First-principles data

Fm3̄m Co₂MnAl(100) grown on R3̄m Ca₂PI(101̄4)
functional: r2SCAN+rVV10
remark: this method failed a lab check: work of separation
work of separation: 1.30 J/m²

Ni(111) on CaO(110) (rock salt structure)
functional: r2SCAN+rVV10
remark: this method failed a lab check: a work of adhesion's change between two substrates
work of separation: 1.67 J/m²
work of adhesion (at most twice the metal's surface energy): 1.67 J/m²
contact angle: 109 degrees
experiment: Ni on CaO: work of adhesion 0.697 J/m² (liquid metal, sessile drop)

I4/mcm Nb5Si3(110) on Ima2 Ca2Al2O5(010)
functional: r2SCAN+rVV10
remark: this method failed a lab check: work of separation
work of separation: 2.18 J/m²

TiN(001)/Ta₂O₅(110)
functional: r2SCAN+rVV10
remark: this method failed a lab check: a work of adhesion's change between two substrates
work of separation: 1.28 J/m²
work of adhesion (at most twice the metal's surface energy): 1.28 J/m²
contact angle: 106 degrees